Compound & Case & Method & Remark & Result \\
\hline
Na–Ba pair (neutral atoms, isolated) & best candidate found for the electronic ground state & scalar-relativistic r2SCAN & - & energy of the second-lowest electron configuration found relative to the lowest at r = 1.1 Å 0.24 eV; energy of the second-lowest electron configuration found relative to the lowest at r = 1.2 Å 0.38 eV; energy of the second-lowest electron configuration found relative to the lowest at r = 1.3 Å 0.32 eV; energy of the second-lowest electron configuration found relative to the lowest at r = 1.4 Å 0.18 eV; energy of the second-lowest electron configuration found relative to the lowest at r = 1.6 Å 0.17 eV; energy of the second-lowest electron configuration found relative to the lowest at r = 1.8 Å 0.27 eV \\
gas-phase reaction MoF6 → MoF5 + F & - & a collision-limit estimate on r2SCAN-D4//PBE0-D3(BJ) & not checked against measurements & log10 of the upper-bound first-order rate constant (s⁻¹) in the high-pressure limit at 200 °C -26.0; log10 of the upper-bound first-order rate constant (s⁻¹) in the high-pressure limit at 300 °C -18.2; log10 of the upper-bound first-order rate constant (s⁻¹) in the high-pressure limit at 400 °C -12.7 \\